{"compound": "tetragonal Al4Pt15Np", "space_group": "P4/m, #83", "method": "r2SCAN", "volume [Å³ per atom]": 15}
{"compound": "hexagonal MoTiC2", "space_group": "P63/mmc, #194", "method": "r2SCAN", "volume [Å³ per atom]": 10}
{"compound": "tetragonal Mn4BaGeAs2", "space_group": "P4/mmm, #123", "method": "r2SCAN", "volume [Å³ per atom]": 21}
{"compound": "huntite-type terbium iron borate", "method": "r2SCAN+U", "volume [Å³ per atom]": 10}
{"compound": "monoclinic Rb4CsCl5", "space_group": "C2/m, #12", "method": "r2SCAN+rVV10", "volume [Å³ per atom]": 40}
{"compound": "rhombohedral GdLa2As2", "space_group": "R-3m, #166", "method": "r2SCAN", "volume [Å³ per atom]": 32}
{"compound": "Fe7Co", "space_group": "Im-3m", "method": "r2SCAN", "volume [Å³ per atom]": 12}
{"compound": "trigonal Mg3Fe2O8H4", "space_group": "P-3m1, #164", "method": "r2SCAN+rVV10", "volume [Å³ per atom]": 9}